Q: What does PBEsol give for Al₀.₇₅Sc₀.₂₅N in the NaCl (B1) structure containing 2.08% calcium and 2.08% silicon on the metal sites (zero stress, one Al₃₄Sc₁₂SiCaN₄₈ special quasirandom structure (SQS)) (remark: the same calculation in r2SCAN+rVV10 missed its lab check)?
A: The ΔE vs. wurtzite (B4) is 97.3 meV per formula unit.

Task: estimate the r2SCAN result for AlN in the NaCl (B1) structure containing 12.5% beryllium and 12.5% zirconium on the metal sites (zero stress, one Al₃₆Be₆Zr₆N₄₈ special quasirandom structure (SQS)) (remark: the same calculation in r2SCAN+rVV10 missed its lab check).
Answer: ΔE vs. wurtzite (B4) 283.7 meV per formula unit

Q: What does PBEsol give for zinc blende Al0.75Sc0.25N with C on 4.17% of the anion sites and O on 4.17% of the anion sites (zero stress, one Al₃₆Sc₁₂C₂N₄₄O₂ special quasirandom structure (SQS)) (remark: not checked against measurements)?
A: The ΔE vs. wurtzite (B4) is 107.9 meV per formula unit.

Task: estimate the PBEsol result for rock salt GaN with Zn on 8.33% of the cation sites and Ge on 8.33% of the cation sites (stress-free, one quasi-random Ga40Zn4Ge4N48 cell) (remark: the same calculation in r2SCAN+rVV10 missed its lab check).
Answer: ΔE vs. wurtzite (B4) 801.7 meV per formula unit

Task: estimate the PBEsol result for rock salt ZnO with Ge on 2.08% of the cation sites and compensating vacancies on 2.08% of the cation sites (stress-free, one quasi-random Zn46GeO48 cell) (remark: the same calculation in r2SCAN+rVV10 missed its lab check).
Answer: ΔE vs. wurtzite (B4) 181.6 meV per formula unit

Task: estimate the LDA result for layered hexagonal (held flat) GaN with Mg on 4.17% of the cation sites and Ge on 4.17% of the cation sites (stress-free, one quasi-random Ga44Mg2Ge2N48 cell) (remark: not checked against measurements).
Answer: ΔE vs. wurtzite (B4) 463.2 meV per formula unit

Q: What does r2SCAN+rVV10 give for rock salt ZnO with Ga on 4.17% of the cation sites and compensating vacancies on 2.08% of the cation sites (stress-free, one quasi-random Zn45Ga2O48 cell) (remark: this method missed its lab check)?
A: The ΔE vs. wurtzite (B4) is 125.1 meV per formula unit.

Task: estimate the r2SCAN+rVV10 result for layered hexagonal (held flat) ZnO with Li on 8.33% of the cation sites and Al on 8.33% of the cation sites (stress-free, one quasi-random Zn40Li4Al4O48 cell) (remark: not checked against measurements).
Answer: ΔE vs. wurtzite (B4) 66.2 meV per formula unit

Q: What does r2SCAN+rVV10 give for planar-constrained hexagonal h-GaN with 2.08% of the cations replaced by Li and 4.17% by Hf (zero stress, one Ga₄₅Hf₂LiN₄₈ special quasirandom structure (SQS)) (remark: not checked against measurements)?
A: The ΔE vs. wurtzite (B4) is 414.1 meV per formula unit.

Q: What does PBEsol give for Ga-doped zinc-blende Zn₀.₆₇Mg₀.₃₃O (8.33% of cation sites) with 4.17% compensating cation vacancies (zero stress, one Zn₂₆Mg₁₆Ga₄O₄₈ special quasirandom structure (SQS)) (remark: not checked against measurements)?
A: The ΔE vs. wurtzite (B4) is 29.9 meV per formula unit.

Q: What does HSE06 on r2SCAN+rVV10 geometries give for GaN in the NaCl (B1) structure containing 16.7% lithium and 16.7% tantalum on the metal sites (zero stress, one Ga₃₂Li₈Ta₈N₄₈ special quasirandom structure (SQS)) (remark: the same calculation in r2SCAN+rVV10 missed its lab check)?
A: The ΔE vs. wurtzite (B4) is 307.3 meV per formula unit.

Task: estimate the HSE06 on r2SCAN+rVV10 geometries result for Si-doped zinc-blende ZnO (2.08% of cation sites) with 2.08% compensating cation vacancies (zero stress, one Zn₄₆SiO₄₈ special quasirandom structure (SQS)) (remark: not checked against measurements).
Answer: ΔE vs. wurtzite (B4) 25.1 meV per formula unit

Q: What does LDA give for planar-constrained hexagonal h-Zn₀.₆₇Mg₀.₃₃O doped with In on 8.33% of cation sites and charge-balanced by 4.17% cation vacancies (zero stress, one Zn₂₆Mg₁₆In₄O₄₈ special quasirandom structure (SQS)) (remark: not checked against measurements)?
A: The ΔE vs. wurtzite (B4) is -3.0 meV per formula unit.

Q: What does r2SCAN+rVV10 give for planar-constrained hexagonal h-GaN with 12.5% of the cations replaced by Be and 12.5% by Ti (zero stress, one Ga₃₆Be₆Ti₆N₄₈ special quasirandom structure (SQS)) (remark: not checked against measurements)?
A: The ΔE vs. wurtzite (B4) is 337.6 meV per formula unit.

Task: estimate the PBEsol result for rock salt Zn0.67Mg0.33O with Hf on 4.17% of the cation sites and compensating vacancies on 4.17% of the cation sites (stress-free, one quasi-random Zn28Mg16Hf2O48 cell) (remark: the same calculation in r2SCAN+rVV10 missed its lab check).
Answer: ΔE vs. wurtzite (B4) 12.8 meV per formula unit

Q: What does r2SCAN+rVV10 give for planar-constrained hexagonal h-AlN with 25% of the cations replaced by Be and 25% by Ge (zero stress, one Al₂₄Be₁₂Ge₁₂N₄₈ special quasirandom structure (SQS)) (remark: not checked against measurements)?
A: The ΔE vs. wurtzite (B4) is 376.6 meV per formula unit.